Computed values

Measurements on unstrained WO3 (phase not stated) find a Debye temperature of 380 K (1 to 55 K, calorimetric, heat capacity). Within DFT (PBE), cubic tungsten trioxide (cell parameters taken from ReO₃) is found to have a Debye temperature from elastic constants of 604.3 K.